reaction SiCl2OCH(CH3)2* → CH3CH(CH3)O* + SiCl2* on Si/Ti-terminated C54-TiSi2(131) (axes a < b < c) by harmonic transition-state theory on r²SCAN+rVV10//rev-vdW-DF2 (remark: the same calculation in rev-vdW-DF2 missed its lab check on barriers; the saddle has no imaginary mode on a rigid slab; the barrier may be too low, as DFT didn't follow the whole path) -> log10 of the forward rate constant in s⁻¹ (200 °C) 6.0, log10 of the forward rate constant in s⁻¹ (300 °C) 7.3, log10 of the forward rate constant in s⁻¹ (400 °C) 8.1, log10 of the backward rate constant in s⁻¹ (300 °C, per site at unit coverages) 0.3
MgZnO2 (Pmc21) with In on 12.5% of the Mg sites (2.6×10²¹ cm⁻³), ordered alloy, periodic array of neutral dopants, at the undoped r2SCAN lattice, no spin-orbit coupling by HSE06 on r²SCAN geometries (remark: this method missed its lab check) -> rise of the absorption edge (undoped host with as many electrons in rigid bands) 1.617 eV, optical effective mass (undoped host with as many electrons in rigid bands) 0.575 m_e, unscreened plasma energy (undoped host with as many electrons in rigid bands) 2.52 eV
a-InZnO (In:Zn = 2:1), In atom (with a share of the trapped electrons; neighbours O at 2.13, 2.15, 2.18 and 2.20 Å; nearest metal In at 2.81 Å; 4.08 Å from the defect) at interstitial H (charge -1; as a hydroxyl; nearest metals In at 2.4 Å, In at 2.5 Å, In at 2.6 Å, Zn at 2.6 Å and In at 2.9 Å) by r2SCAN meta-GGA (remark: such values missed their lab check, which had only other elements; a learned potential made the glass; the structure isn't a minimum in HSE06; it may ionize in a larger cell; metals trap two of the electrons, and in HSE06 such forms are almost never as stable as charge +1; includes a lasting rearrangement of the glass) -> quadrupole coupling C_Q of ¹¹⁵In 201 MHz, field-gradient asymmetry η 0.31
aqueous cleavage of the Si-O bond of Si(C(CH3)3)(CH3)2-OSiH3 (a cluster model of a silylated oxide or low-k film) by HF2⁻, 3 further explicit waters, etchant at 1 mol/L, direct path with no adduct by ωB97M-V/SMD//B3LYP-D4 (remark: this method missed its lab check; the change with temperature is unreliable) -> Gibbs energy barrier at 80 °C (largest rise from the reactants or any minimum reached first) 106.1 kJ/mol, log10 of the Eyring rate per bond in s⁻¹ (80 °C, 1 mol/L of etchant) -2.8
aqueous silicon–hydrogen bond oxidation in the SiH2(SiH3)–H cluster model of Si with peracetic acid as the oxidizing agent, 3 further explicit waters, etchant at 1 mol/L, one-step oxidation by DLPNO-CCSD(T)/CBS//B3LYP-D4 plus ωB97M-V/SMD solvation (remark: this method missed its lab check; the change with temperature is unreliable; another saddle is lower in this method) -> log10 of the Eyring rate per bond in s⁻¹ (80 °C, 1 mol/L of etchant) -9.2
N,F-codoped tetragonal Hf0.5Zr0.5O2 (P42/nmc) with anion-site fractions of 3.12% N and 3.12% F, stress-free, one quasi-random Hf16Zr16O60N2F2 cell by r²SCAN+rVV10 (remark: the tetragonal cell is distorted, and is tetragonal only on average) -> density 8.240 g/cm³, effective polar phonon frequency 227 cm-1
the reaction Al(CH3)2F* → Al(CH3)F* + CH3* on Rh(211) by harmonic transition-state theory on rev-vdW-DF2 (remark: this method missed its lab check on barriers) -> log10 of the forward rate constant in s⁻¹ (200 °C) 12.3, log10 of the forward rate constant in s⁻¹ (300 °C) 12.3, log10 of the forward rate constant in s⁻¹ (400 °C) 12.3, log10 of the backward rate constant in s⁻¹ (300 °C, per site at unit coverages) 9.4, log10 of the reaction probability per collision from the gas (300 °C) 0.0
a-InGaO (In:Ga = 3:1), O atom (neighbours In at 2.03 Å (which has 4 O), In at 2.18 Å (5 O), In at 2.20 Å (5 O); 2.93 Å from the defect) at an O vacancy (charge +1; the missing O was bonded to 2 In and 1 Ga; nearest metals Ga at 1.7 Å, In at 2.3 Å, In at 2.4 Å, In at 3.1 Å and Ga at 3.5 Å) by r2SCAN meta-GGA (remark: a learned potential made the glass; this form is never the stable one in HSE06) -> net s spin on the atom (in its PAW sphere) 0.004 electrons, net p spin on the atom (in its PAW sphere) 0.054 electrons
hydroxylated m-ZrO2(001) (7.5 bridging OH/nm²) after adsorption of 1.9 HF/nm², 1.07 nm² cell by r²SCAN+rVV10 -> mean Bader charge before the modification (surface Zr bonded to 1 F of the added atoms) 2.65 e, mean Bader charge after the modification (surface Zr bonded to 1 F of the added atoms) 2.74 e, mean length of the intact back bonds to O before the modification (surface Zr bonded to 1 F of the added atoms) 2.110 Å, mean length of the intact back bonds to O after the modification (surface Zr bonded to 1 F of the added atoms) 2.166 Å
the reaction HCOOH* → CHOH* + O* on Mo(110) precovered with 10.7 CO per nm², 1.12 nm² cell by harmonic transition-state theory on r²SCAN+rVV10//rev-vdW-DF2 (remark: the same calculation in rev-vdW-DF2 missed its lab check on clean surfaces' barriers) -> log10 of the forward rate constant in s⁻¹ (200 °C) 5.3, log10 of the forward rate constant in s⁻¹ (300 °C) 6.6, log10 of the forward rate constant in s⁻¹ (400 °C) 7.5, log10 of the backward rate constant in s⁻¹ (300 °C, per site at unit coverages) -0.1
amorphous mixed oxide of indium, gallium and zinc in the atomic proportions 1:4:1, O atom (neighbours Ga at 1.88 Å (which has 4 O), Ga at 1.96 Å (5 O), Ga at 2.02 Å (5 O); 2.61 Å from the defect) at an O vacancy (charge +2; the missing O was bonded to 1 In and 2 Ga; nearest metals In at 1.8 Å, Ga at 2.2 Å, Ga at 2.5 Å, In at 3.2 Å and Ga at 3.5 Å) by r²SCAN ΔSCF (remark: not checked against measurements; a learned potential made the glass; includes a lasting rearrangement of the glass; without the cell's charged background, about 0.2 eV higher per unit of positive charge) -> core-level O 1s binding-energy shift (relative to its element's mean in the defect-free film) 0.08 eV
amorphous In2O3, In atom (bonded to 4 O and 1 H; to 5 O without the defect; 2.37 Å from the defect) at an O vacancy holding one H (charge +1; as H on metal; the missing O was bonded to 4 In; nearest metals In at 2.0 Å, In at 2.3 Å, In at 2.4 Å, In at 2.8 Å and In at 4.0 Å) by HSE06 on r²SCAN geometries (remark: such values missed their lab check, which had only other elements; a learned potential made the glass) -> quadrupole coupling C_Q of ¹¹⁵In -251 MHz